Calculated properties

Within MACE-MPA-0 (machine-learned potential), CaLaAuZn (F-43m) is found to have a polycrystalline P-wave velocity of 3.271 km/s, a v_t (polycrystal) of 1.734 km/s and a Debye temperature (elastic) of 195.5 K.

GaCoCuSc (No. 216) was studied in SevenNet-0 (machine-learned potential), where its polycrystalline P-wave velocity equals 4.415 km/s, its v_t (polycrystal) equals 1.315 km/s and its Debye temperature (elastic) equals 184.8 K.

Within PBEsol, Na2CdGeSe2S2 (C2) is found to have a polycrystalline P-wave velocity of 3.233 km/s, a v_t (polycrystal) of 1.655 km/s and a Debye temperature (elastic) of 196.1 K.

MgCaGe (No. 216) was studied in PET-OMAD-S (machine-learned potential), where its polycrystalline P-wave velocity equals 5.202 km/s, its v_t (polycrystal) equals 2.979 km/s and its Debye temperature (elastic) equals 335.8 K.

Within PBEsol, ordered Ga₀.₄Al₀.₆As (No. 8) is found to have a polycrystalline P-wave velocity of 5.400 km/s, a v_t (polycrystal) of 3.057 km/s and a Debye temperature (elastic) of 355.9 K.

Within PBEsol, Mo₂Zr₂CN (No. 10) is found to have a polycrystalline P-wave velocity of 6.684 km/s, a v_t (polycrystal) of 3.668 km/s and a Debye temperature (elastic) of 505.8 K.

Within PET-OMAD-S (machine-learned potential), half-Heusler lithium zinc nitride is found to have a polycrystalline P-wave velocity of 7.006 km/s, a v_t (polycrystal) of 4.286 km/s and a Debye temperature (elastic) of 664.4 K.

LiTiRhSi (F-43m) was studied in PET-OMAD-S (machine-learned potential), where its polycrystalline P-wave velocity equals 6.481 km/s, its v_t (polycrystal) equals 3.490 km/s and its Debye temperature (elastic) equals 493.8 K.

Within PBEsol, ordered Ga₂Te₂.₅S₀.₅ (No. 8) is found to have a polycrystalline P-wave velocity of 2.736 km/s, a v_t (polycrystal) of 1.594 km/s and a Debye temperature (elastic) of 166.4 K.

Within HSE06, Sn₂La₆ON (No. 225) is found to have a polycrystalline P-wave velocity of 4.342 km/s, a v_t (polycrystal) of 2.472 km/s and a Debye temperature (elastic) of 275.8 K.

Within PET-MAD-S 1.6 (machine-learned potential), YTaAl4 (F-43m) is found to have a polycrystalline P-wave velocity of 5.939 km/s, a v_t (polycrystal) of 3.599 km/s and a Debye temperature (elastic) of 456.8 K.

Within PBEsol, CuPtSc (No. 63) is found to have a polycrystalline P-wave velocity of 4.492 km/s, a v_t (polycrystal) of 2.140 km/s and a Debye temperature (elastic) of 284.1 K.

SnAuHf (No. 216) was studied in PET-OMat-S (machine-learned potential), where its polycrystalline P-wave velocity equals 3.105 km/s, its v_t (polycrystal) equals 0.870 km/s and its Debye temperature (elastic) equals 103.9 K.

Ca2AuBi (Fm-3m) was studied in PBEsol, where its polycrystalline P-wave velocity equals 3.282 km/s, its v_t (polycrystal) equals 1.840 km/s and its Debye temperature (elastic) equals 205.1 K.

Within HSE06, ordered Mg₀.₅Cd₀.₅Te₀.₇₅S₀.₂₅ (No. 8) is found to have a polycrystalline P-wave velocity of 3.706 km/s, a v_t (polycrystal) of 1.842 km/s and a Debye temperature (elastic) of 195.0 K.

Pt₃ZnTi₈ (No. 12) was studied in PBEsol, where its polycrystalline P-wave velocity equals 5.316 km/s, its v_t (polycrystal) equals 2.813 km/s and its Debye temperature (elastic) equals 375.3 K.

Within PBEsol, In₂YCsBrCl₅ (No. 1) is found to have a polycrystalline P-wave velocity of 1.978 km/s, a v_t (polycrystal) of 0.902 km/s and a Debye temperature (elastic) of 92.72 K.

Within MACE-MPA-0 (machine-learned potential), AgCdZr₆ (No. 200) is found to have a polycrystalline P-wave velocity of 4.423 km/s, a v_t (polycrystal) of 2.232 km/s and a Debye temperature (elastic) of 268.9 K.

MgPo (F-43m) was studied in PET-MAD-S 1.6 (machine-learned potential), where its polycrystalline P-wave velocity equals 2.951 km/s, its v_t (polycrystal) equals 1.465 km/s and its Debye temperature (elastic) equals 147.4 K.

Within PBEsol, ordered Mg₀.₇₅Zn₀.₂₅S₀.₅Te₀.₅ (No. 5) is found to have a polycrystalline P-wave velocity of 4.452 km/s, a v_t (polycrystal) of 2.150 km/s and a Debye temperature (elastic) of 241.9 K.

K2HgSe (Fm-3m) was studied in SevenNet-0 (machine-learned potential), where its polycrystalline P-wave velocity equals 2.445 km/s, its v_t (polycrystal) equals 1.126 km/s and its Debye temperature (elastic) equals 118.1 K.

Within PET-OMAD-S (machine-learned potential), antiperovskite InLa₃N is found to have a polycrystalline P-wave velocity of 3.966 km/s, a v_t (polycrystal) of 2.128 km/s and a Debye temperature (elastic) of 237.4 K.

Within LDA, Pb2CdO2ICl (Cm) is found to have a polycrystalline P-wave velocity of 2.525 km/s, a v_t (polycrystal) of 1.360 km/s and a Debye temperature (elastic) of 160.3 K.

PtCuZn4 (C2/m) was studied in PBEsol, where its polycrystalline P-wave velocity equals 4.306 km/s, its v_t (polycrystal) equals 1.969 km/s and its Debye temperature (elastic) equals 278.3 K.